Simulation summary

compound & symmetry & case & theory & remark & result & experimental value \\
\hline
orthorhombic TaVSi (001) surface & Pnma, No. 62 & 3.9 Å film & r²SCAN & - & average DOS within approximately ±0.2 eV of the Fermi level 0.646 states/eV per atom & - \\
tetragonal Ca3HfPd4 & P4/mmm, No. 123 & Zr-on-Hf substitution, 1 in 4 & r2SCAN+SOC & - & substitution energy E_sub 0.0 eV & - \\
Al5GaPAs2Sb3 & Cm & - & MACE-MPA-0 (machine-learned potential) & - & G_VRH 29.51 GPa; E_VRH 76.37 GPa; highest phonon frequency at q = 0 for the cell used in the calculation 390.3 1/cm; energy relative to the composition-weighted average of Ga6PAs2Sb3 and Al6PAs2Sb3 in their Cm forms 6.124 meV/atom; Poisson's ratio νH in the Hill approximation 0.294; estimated Vickers hardness (empirical correlation) 4.456 GPa & - \\
wurtzite MgTe & P63mc & Hg substituting for Mg, 1 in 18 & r²SCAN & - & unit-cell edge length a 4.576 Å; cell parameter along the c axis 7.463 Å; doped-site bond distance d_avg, averaged over the 4 nearest neighbours 2.854 Å; atomic volume change ΔΩ/Ω0 0.299 % & - \\
tetragonal Cs4TlCl5 (110) surface & I4, No. 79 & 22.7 Å film & MACE-MPA-0 (machine-learned potential) & - & surface energy σ 0.2 J/m2 & - \\
monoclinic Ta2Ru3Rh3 & Pm, No. 6 & - & rVV10 & - & average volume per atom 15 Å³/atom & - \\
tetragonal Au2CuIn2Sn & P-4m2, No. 115 & Pt-on-Cu substitution, 1 in 4 & r2SCAN+SOC & - & average DOS within approximately ±0.4 eV of the Fermi level 0.376 states/eV per atom & - \\
KGeF3 & - & (100)-cut slab, about 14 Å thick (on the ordered crystal's own axes), with Na for the outermost K & HSE06 & - & IP 6.6 eV & - \\
orthorhombic NaAlP2S6 & Fdd2, No. 43 & neutral interstitial Na, 40-atom cell & r2SCAN+D4 & doubtful & net magnetic moment of the simulation cell (spin only) 0.500 μ_B; max. atomic spin moment ms 0.044 μ_B & - \\
monoclinic In3GaAl3P7 & Cm, No. 8 & neutral P vacancy (site 3 of 7), 42-atom cell & PBEsol & doubtful: it relaxed to a cell whose proportions differ from the given one's by over 8% & net magnetic moment of the simulation cell (spin only) 0.875 μ_B; max. atomic spin moment ms 0.078 μ_B & - \\
orthorhombic SiGe & Fmmm, No. 69 & - & HSE06 & - & theoretical Eg 0.5 eV & Si0.5Ge0.5 (alloy, amorphous): optical gap = 1.45 eV (film, hydrogenated a-Si,Ge:H, about 50 at.% Ge, glow discharge, Tauc plot) \\
hexagonal BaCaS2 & P6_3/mmc, No. 194 & - & HSE06 & - & theoretical direct gap Eg,dir 3.667 eV & - \\
orthorhombic Mo2CoNiGe2 & Pmc2_1, No. 26 & - & PBEsol & - & average volume per atom 13 Å³/atom & - \\
tetragonal Sc5ZrAu4 (110) surface & P4/mmm, No. 123 & 9.4 Å film & PET-OMat-S (machine-learned potential) & - & surface energy σ 1.1 J/m2 & - \\
monoclinic Cd2Hg2S3Te & Pm, No. 6 & - & r2SCAN0 & - & theoretical largest energy gap near the Fermi level 1.347 eV; theoretical E_LUMO − E_HOMO 1.347 eV & - \\
triclinic Cu2ZrSSeTe & P-1, No. 2 & Bi-on-Te substitution, 1 in 4 & HSE06 & - & theoretical E_LUMO − E_HOMO 0.000 eV & - \\